Calculated properties

TaIrO₄ (Pmn2₁) was studied in GGA-PBE, where its DOS near EF (about ±0.4 eV) equals 0.332 states/eV per atom.

Within r2SCAN meta-GGA, TiCo2Be (Fm-3m) (remark: doubtful) is found to have a DOS near EF (about ±0.2 eV) of 0.113 states/eV per atom.

Within r2SCAN meta-GGA, the (11-20) surface of Ti4C3N (R-3m) (4.5 Å film) is found to have a workfunction of 3.90 eV.

A (111) slab of face-centered cubic La (11.8 Å film) was studied in RPBE (remark: doubtful: it includes the strain energy of another functional's geometry), where its surface energy per unit area equals 0.62 J/m².